Simulation summary

Ba2Co(BO3)2 (C2/m) by HSE06 => calculated band gap 4.63 eV